First-principles data

Task: estimate the r²SCAN ΔSCF on r²SCAN+rVV10 geometries result for a C atom (in C2H5O; bonded to 3 H and C) of reacted SiMe3(OEt) (split into C3H9Si (on O) and C2H5O (on Mo)) on half-monolayer (2×1) phase of O in triply coordinated sites on Mo(110) (coverage 0.89 per nm²) (remark: its lab check passed, but had no case like this; other products may be lower).
Answer: C 1s BE (vs. EF, one-point calibration to experiment) 284.99 eV

Task: estimate the CCSD(T)//ωB97X-D3(BJ) result for gaseous SiFBrI2 (name: bromofluorodiiodosilane).
Answer: vertical ionization energy 9.82 eV and adiabatic ionisation potential (AIP) 9.58 eV

Q: What does LAK ΔSCF on r²SCAN geometries give for an O atom (of a hydroxyl; neighbours In at 2.16 Å (which has 6 O), In at 2.30 Å (6 O); H at 0.984 Å; 0.98 Å from the defect) at interstitial H (charge -1; as a hydroxyl; nearest metals Zn at 2.2 Å, In at 2.6 Å, Zn at 2.9 Å, In at 3.1 Å and In at 3.1 Å) in amorphous oxide of In and Zn in the atomic ratio 2:1 (remark: a learned potential made the glass; the structure isn't a minimum in HSE06; it may ionize in a larger cell; metals trap two of the electrons, and in HSE06 such forms are almost never as stable as charge +1; includes a lasting rearrangement of the glass; without the cell's charged background, about 0.2 eV higher per unit of positive charge)?
A: The O 1s core-level shift (CLS) from the mean O binding energy in the pristine film is 1.31 eV.

Q: What does harmonic transition-state theory on r²SCAN+rVV10//rev-vdW-DF2 give for the elementary step RhCl2* → RhCl* + Cl* on O-covered Rh(111) with 9.9 preadsorbed O atoms per nm² (1.01 nm² cell) (remark: the same calculation in rev-vdW-DF2 missed its lab check on clean surfaces' barriers; the layer rearranges into a higher form than its reference, and a lower one may exist; the barrier may be too high, as the path starts above the reactants' lowest state; the search may have missed a lower arrangement of the layer; no saddle, and the path may rise further; the slab's lower magnetic state isn't used)?
A: The lg(k_fwd/s⁻¹) at 200 °C is 5.7, the lg(k_fwd/s⁻¹) at 300 °C is 7.1, the lg(k_fwd/s⁻¹) at 400 °C is 8.0 and the log₁₀(k_−1/s⁻¹), reverse step, per site with θ = 1 for each reacting adsorbate, T = 300 °C is 12.3.